First-principles data

Q: What does r2SCAN give for an O atom (bonded to 3 In and 1 Zn; 3.71 Å from the defect) at interstitial H (charge -1; as H on metal; nearest metals Zn at 1.7 Å, In at 1.9 Å, In at 2.7 Å, In at 3.3 Å and Ga at 3.3 Å) in amorphous phase of In-Ga-Zn-O with 5:1:3 cation stoichiometry (remark: such values missed their lab check; a learned potential made the glass; usually not the lowest form at this charge)?
A: The C_Q(¹⁷O) is 1.83 MHz and the quadrupole asymmetry parameter η is 0.52.

Q: What does r2SCAN give for an O atom (bonded to 3 Ga; 2.45 Å from the defect) at interstitial H (charge -1; as a hydroxyl; nearest metals Ga at 2.4 Å, Ga at 2.5 Å, Ga at 2.5 Å, Ga at 2.7 Å and Ga at 2.8 Å) in amorphous In-Ga mixed oxide with a molar In-to-Ga ratio of 1:5 (remark: such values missed their lab check; a learned potential made the glass; metals trap two of the electrons, and in HSE06 such forms are almost never as stable as charge +1)?
A: The C_Q(¹⁷O) is 5.65 MHz and the quadrupole asymmetry parameter η is 0.42.

Q: What does LAK on r²SCAN geometries give for an O atom (bonded to 1 In and 3 Zn; 2.91 Å from the defect) at an O vacancy with one H 2.7 Å away (charge -1; as H on metal; the missing O was bonded to 1 In and 3 Zn; the metals nearest to the vacant site are Zn at 1.6 Å, Zn at 1.8 Å, In at 2.0 Å, Zn at 2.2 Å and Zn at 3.1 Å) in amorphous In-Ga-Zn oxide (In:Ga:Zn = 5:1:6) (remark: such values missed their lab check; a learned potential made the glass; it may ionize in a larger cell; metals trap two of the electrons, and in HSE06 such forms are almost never as stable as charge +1)?
A: The C_Q(¹⁷O) is 2.56 MHz.

Task: estimate the r2SCAN result for an O atom (neighbours Ga at 1.81 Å (which has 3 O), Ga at 1.88 Å (5 O), In at 2.12 Å (5 O); 2.1 Å from the defect) at an O vacancy with one H 3.6 Å away (charge -1; as H on metal; the missing O was bonded to 1 In, 2 Ga and 1 Zn; the metals nearest to the vacant site are Ga at 1.3 Å, In at 1.7 Å, Zn at 2.7 Å, Ga at 3.1 Å and Zn at 3.3 Å) in amorphous In-Ga-Zn oxide (In:Ga:Zn = 2:1:3) (remark: such values missed their lab check; a learned potential made the glass; metals trap two of the electrons, and in HSE06 such forms are almost never as stable as charge +1).
Answer: C_Q(¹⁷O) 5.05 MHz and quadrupole asymmetry parameter η 0.28

Q: What does r2SCAN give for an O atom (bonded to 3 Ga; 3.69 Å from the defect) at interstitial H (charge -1; as a hydroxyl; nearest metals In at 2.6 Å, In at 2.6 Å, Ga at 2.7 Å, Ga at 2.8 Å and Ga at 3.0 Å) in amorphous phase of In-Ga-Zn-O with 1:2:1 cation stoichiometry (remark: such values missed their lab check; a learned potential made the glass; metals trap two of the electrons, and in HSE06 such forms are almost never as stable as charge +1; includes a lasting rearrangement of the glass)?
A: The C_Q(¹⁷O) is 5.23 MHz and the quadrupole asymmetry parameter η is 0.48.

Task: estimate the HSE06 on r²SCAN geometries result for an O atom (bonded to 4 Zn; 3.70 Å from the defect) at an O vacancy (charge 0; the missing O was bonded to 1 In and 3 Zn; nearest metals Zn at 1.5 Å, Zn at 2.0 Å, Zn at 2.4 Å, In at 2.5 Å and Zn at 3.1 Å) in amorphous In-Zn mixed oxide with a molar In-to-Zn ratio of 1:5 (remark: such values missed their lab check; a learned potential made the glass).
Answer: C_Q(¹⁷O) -2.59 MHz

Task: estimate the HSE06 on r²SCAN geometries result for an O atom (bonded to 2 Ga and 1 Zn; 3.20 Å from the defect) at an O vacancy (charge 0; the missing O was bonded to 2 Ga and 1 Zn; nearest metals Ga at 1.5 Å, Ga at 1.7 Å, Zn at 2.5 Å, Ga at 3.5 Å and Ga at 3.8 Å) in amorphous Ga-Zn mixed oxide with a molar Ga-to-Zn ratio of 1:1 (remark: such values missed their lab check; a learned potential made the glass).
Answer: C_Q(¹⁷O) 4.20 MHz

Task: estimate the HSE06 on r²SCAN geometries result for an O atom (bonded to 1 Ga and 3 Zn; 2.84 Å from the defect) at an O vacancy (charge 0; the missing O was bonded to 2 Ga and 2 Zn; nearest metals Zn at 1.5 Å, Ga at 1.5 Å, Zn at 2.3 Å, Ga at 2.3 Å and Ga at 3.5 Å) in amorphous In-Ga-Zn oxide (In:Ga:Zn = 1:3:2) (remark: such values missed their lab check; a learned potential made the glass).
Answer: C_Q(¹⁷O) 2.73 MHz

Task: estimate the r2SCAN result for an O atom (bonded to 4 In; 2.76 Å from the defect) at interstitial H (charge -1; as H on metal; nearest metals Zn at 1.7 Å, In at 2.0 Å, Zn at 2.5 Å, In at 3.1 Å and In at 3.3 Å) in amorphous In-Zn oxide (In:Zn = 2:1) (remark: such values missed their lab check; a learned potential made the glass; usually not the lowest form at this charge; includes a lasting rearrangement of the glass).
Answer: C_Q(¹⁷O) 2.09 MHz and quadrupole asymmetry parameter η 0.62

Task: estimate the HSE06 on r²SCAN geometries result for an O atom (bonded to 2 In and 1 Ga; 3.27 Å from the defect) (the lower in coupling of 2 such) at an O vacancy holding one H (charge -1; as H on metal; the missing O was bonded to 1 In and 2 Ga; nearest metals In at 1.7 Å, Ga at 1.9 Å, Ga at 2.4 Å, In at 3.2 Å and Ga at 3.4 Å) in amorphous In-Ga mixed oxide with a molar In-to-Ga ratio of 2:1 (remark: such values missed their lab check; a learned potential made the glass; it may ionize in a larger cell; metals trap two of the electrons, and in HSE06 such forms are almost never as stable as charge +1).
Answer: C_Q(¹⁷O) 4.80 MHz

Task: estimate the r2SCAN result for an O atom (neighbours Ga at 1.85 Å (which has 4 O), In at 2.06 Å (4 O), In at 2.10 Å (4 O); 2.82 Å from the defect) at an O vacancy with one H 3.7 Å away (charge -1; as H on metal; the missing O was bonded to 1 In and 2 Zn; the metals nearest to the vacant site are In at 1.7 Å, Zn at 1.8 Å, Zn at 1.9 Å, Zn at 2.5 Å and Zn at 3.2 Å) in amorphous InGaZnO4 of low density (5.24 g/cm³) (remark: such values missed their lab check; a learned potential made the glass; metals trap two of the electrons, and in HSE06 such forms are almost never as stable as charge +1).
Answer: C_Q(¹⁷O) 4.35 MHz and quadrupole asymmetry parameter η 0.22

Q: What does HSE06 on r²SCAN geometries give for an O atom (bonded to 4 In; 3.48 Å from the defect) (the higher in coupling of 2 such) at an O vacancy (charge +2; the missing O was bonded to 3 In; nearest metals In at 2.2 Å, In at 2.3 Å, In at 2.4 Å, In at 3.1 Å and In at 3.2 Å) in a-In$_{2}$O$_{3}$ (remark: such values missed their lab check; a learned potential made the glass; the sign means little, as η is near 1)?
A: The C_Q(¹⁷O) is 2.59 MHz.

Q: What does r²SCAN with semicore states give for an O atom (bonded to 1 In, 1 Ga and 1 Zn at 1.82 to 2.08 Å) in amorphous phase of In-Ga-Zn-O with 1:4:1 cation stoichiometry (defect-free, quenched sample 8) (remark: such values missed their lab check; a learned potential made the glass)?
A: The C_Q(¹⁷O) is 4.84 MHz.

Q: What does HSE06 on r²SCAN geometries give for an O atom (bonded to 4 In; 2.89 Å from the defect) at an O vacancy (charge 0; the missing O was bonded to 4 In; nearest metals In at 1.4 Å, In at 2.0 Å, In at 2.4 Å, In at 2.5 Å and Zn at 3.3 Å) in amorphous In-Zn mixed oxide with a molar In-to-Zn ratio of 1:1 (remark: such values missed their lab check; a learned potential made the glass)?
A: The C_Q(¹⁷O) is 3.26 MHz.

Q: What does HSE06 on r²SCAN geometries give for an O atom (bonded to 1 In, 1 Ga and 2 Zn; 2.82 Å from the defect) at an O vacancy (charge +2; the missing O was bonded to 1 In, 1 Ga and 2 Zn; nearest metals Ga at 2.3 Å, Zn at 2.3 Å, Zn at 2.5 Å, In at 2.6 Å and Zn at 3.1 Å) in amorphous phase of In-Ga-Zn-O with 3:2:1 cation stoichiometry (remark: such values missed their lab check; a learned potential made the glass)?
A: The C_Q(¹⁷O) is -2.67 MHz.

Task: estimate the LAK on r²SCAN geometries result for an O atom (bonded to 3 Ga at 1.83 to 1.87 Å) in amorphous Ga-Zn mixed oxide with a molar Ga-to-Zn ratio of 2:1 (defect-free, quenched sample 5) (remark: such values missed their lab check; a learned potential made the glass).
Answer: C_Q(¹⁷O) 4.12 MHz

Q: What does LAK on r²SCAN geometries give for an O atom (bonded to 3 In and 1 Ga; to 2 In and 1 Ga without the defect; 2.65 Å from the defect) at interstitial H (charge -1; as a hydroxyl; nearest metals Ga at 2.4 Å, In at 2.6 Å, In at 2.7 Å, In at 2.7 Å and In at 3.2 Å) in amorphous phase of In-Ga-Zn-O with 10:1:1 cation stoichiometry (remark: such values missed their lab check; a learned potential made the glass; metals trap two of the electrons, and in HSE06 such forms are almost never as stable as charge +1; includes a lasting rearrangement of the glass)?
A: The C_Q(¹⁷O) is 2.77 MHz.

Q: What does HSE06 on r²SCAN geometries give for an O atom (bonded to 3 In and 1 Zn; 3.31 Å from the defect) at interstitial H (charge -1; as H on metal; nearest metals In at 1.9 Å, In at 2.0 Å, Zn at 2.8 Å, In at 2.9 Å and Zn at 3.1 Å) in amorphous In-Zn mixed oxide with a molar In-to-Zn ratio of 1:2 (remark: such values missed their lab check; a learned potential made the glass; usually not the lowest form at this charge)?
A: The C_Q(¹⁷O) is 2.28 MHz.

Task: estimate the LAK on r²SCAN geometries result for an O atom (bonded to 3 Ga; 3.84 Å from the defect) at an O vacancy (charge 0; the missing O was bonded to 1 Ga and 2 Zn; nearest metals Ga at 1.5 Å, Zn at 1.6 Å, Zn at 2.5 Å, Ga at 3.2 Å and Ga at 3.5 Å) in amorphous Ga-Zn oxide (Ga:Zn = 5:1) (remark: such values missed their lab check; a learned potential made the glass).
Answer: C_Q(¹⁷O) 3.74 MHz

Q: What does r2SCAN give for an O atom (bonded to 3 Ga and 1 Zn; to 3 Ga without the defect; 3.60 Å from the defect) at interstitial H (charge -1; as a hydroxyl; nearest metals Ga at 2.3 Å, Zn at 2.4 Å, Zn at 2.6 Å, Zn at 2.7 Å and Zn at 3.0 Å) in amorphous Ga-Zn oxide (Ga:Zn = 1:2) (remark: such values missed their lab check; a learned potential made the glass; metals trap two of the electrons, and in HSE06 such forms are almost never as stable as charge +1; includes a lasting rearrangement of the glass)?
A: The C_Q(¹⁷O) is 3.84 MHz and the quadrupole asymmetry parameter η is 0.55.

Q: What does r2SCAN give for an O atom (bonded to 1 In and 3 Ga; to 1 In and 2 Ga without the defect; 3.08 Å from the defect) at interstitial H (charge -1; as a hydroxyl; nearest metals Ga at 2.4 Å, In at 2.5 Å, In at 2.6 Å, Ga at 3.1 Å and In at 3.2 Å) in amorphous In-Ga mixed oxide with a molar In-to-Ga ratio of 1:1 (remark: such values missed their lab check; a learned potential made the glass; metals trap two of the electrons, and in HSE06 such forms are almost never as stable as charge +1; includes a lasting rearrangement of the glass)?
A: The C_Q(¹⁷O) is 1.62 MHz and the quadrupole asymmetry parameter η is 0.24.

Q: What does r2SCAN give for an O atom (bonded to 1 In, 1 Ga and 1 Zn; 3.00 Å from the defect) at an O vacancy (charge +2; the missing O was bonded to 1 In, 1 Ga and 1 Zn; nearest metals In at 2.2 Å, Ga at 2.3 Å, Zn at 2.4 Å, Zn at 3.2 Å and Zn at 3.3 Å) in amorphous phase of In-Ga-Zn-O with 1:1:2 cation stoichiometry (remark: such values missed their lab check; a learned potential made the glass)?
A: The C_Q(¹⁷O) is 5.89 MHz and the quadrupole asymmetry parameter η is 0.56.

Task: estimate the HSE06 on r²SCAN geometries result for an O atom (bonded to 3 In and 1 Zn; 3.02 Å from the defect) at interstitial H (charge -1; as H on metal; nearest metals Zn at 1.7 Å, In at 1.9 Å, Zn at 2.2 Å, In at 2.5 Å and Zn at 2.9 Å) in amorphous In-Zn mixed oxide with a molar In-to-Zn ratio of 1:3 (remark: such values missed their lab check; a learned potential made the glass; usually not the lowest form at this charge).
Answer: C_Q(¹⁷O) 2.90 MHz

Task: estimate the LAK on r²SCAN geometries result for an O atom (bonded to 4 Zn; 3.61 Å from the defect) at an O vacancy holding two H (charge 0; as two H on metals; the missing O was bonded to 1 Ga and 3 Zn; nearest metals Ga at 1.6 Å, Zn at 2.1 Å, Zn at 2.2 Å, Zn at 3.0 Å and Zn at 3.5 Å) in amorphous Ga-Zn mixed oxide with a molar Ga-to-Zn ratio of 1:5 (remark: such values missed their lab check; a learned potential made the glass; includes a lasting rearrangement of the glass; the sign means little, as η is near 1).
Answer: C_Q(¹⁷O) -1.36 MHz

Q: What does r2SCAN give for an O atom (of a hydroxyl; neighbours Ga at 2.18 Å (which has 5 O), In at 2.21 Å (6 O), In at 2.45 Å (4 O); H at 0.971 Å; 0.97 Å from the defect) at interstitial H (charge -1; as a hydroxyl; nearest metals Ga at 2.5 Å, In at 2.7 Å, Ga at 2.9 Å, In at 2.9 Å and Ga at 3.1 Å) in amorphous phase of In-Ga-Zn-O with 2:3:1 cation stoichiometry (remark: such values missed their lab check; a learned potential made the glass; metals trap two of the electrons, and in HSE06 such forms are almost never as stable as charge +1)?
A: The C_Q(¹⁷O) is -6.31 MHz and the quadrupole asymmetry parameter η is 0.08.

Q: What does LAK on r²SCAN geometries give for an O atom (bonded to 1 In, 1 Ga and 2 Zn; 3.11 Å from the defect) at two interstitial H from a split H2 (charge 0; as one H on metal and a hydroxyl; the metals nearest to either H are In at 1.9 Å, Zn at 2.4 Å, Zn at 2.4 Å, Zn at 2.5 Å and Zn at 2.5 Å) in amorphous phase of In-Ga-Zn-O with 2:1:2 cation stoichiometry (remark: such values missed their lab check; a learned potential made the glass)?
A: The C_Q(¹⁷O) is 1.32 MHz.

Q: What does r²SCAN with semicore states give for an O atom (bonded to 1 In, 1 Ga and 2 Zn at 1.90 to 2.20 Å) in amorphous phase of In-Ga-Zn-O with 3:1:1 cation stoichiometry (defect-free, quenched sample 5) (remark: such values missed their lab check; a learned potential made the glass)?
A: The C_Q(¹⁷O) is -1.46 MHz.

Task: estimate the r2SCAN result for an O atom (bonded to 2 In, 1 Ga and 1 Zn; 3.68 Å from the defect) at an O vacancy with one H 4.1 Å away (charge -1; as H on metal; the missing O was bonded to 3 In and 1 Ga; the metals nearest to the vacant site are In at 1.6 Å, In at 1.7 Å, In at 2.5 Å, In at 3.3 Å and In at 3.4 Å) in amorphous phase of In-Ga-Zn-O with 4:1:1 cation stoichiometry (remark: such values missed their lab check; a learned potential made the glass; it may ionize in a larger cell; metals trap two of the electrons, and in HSE06 such forms are almost never as stable as charge +1).
Answer: C_Q(¹⁷O) 4.55 MHz and quadrupole asymmetry parameter η 0.78

Task: estimate the LAK on r²SCAN geometries result for an O atom (bonded to 3 Ga; 2.26 Å from the defect) at interstitial H (charge +1; as a hydroxyl; nearest metals Ga at 2.4 Å, Ga at 2.4 Å, Ga at 2.5 Å, Ga at 2.5 Å and Ga at 2.6 Å) in amorphous Ga2O3 (remark: such values missed their lab check; a learned potential made the glass).
Answer: C_Q(¹⁷O) 4.80 MHz

Q: What does HSE06 on r²SCAN geometries give for an O atom (bonded to 2 Ga; 2.26 Å from the defect) at interstitial H (charge -1; as a hydroxyl; nearest metals Ga at 2.4 Å, Ga at 2.5 Å, Ga at 2.8 Å, In at 2.9 Å and In at 3.2 Å) in amorphous In-Ga oxide (In:Ga = 1:2) (remark: such values missed their lab check; a learned potential made the glass; metals trap two of the electrons, and in HSE06 such forms are almost never as stable as charge +1; includes a lasting rearrangement of the glass)?
A: The C_Q(¹⁷O) is -5.32 MHz.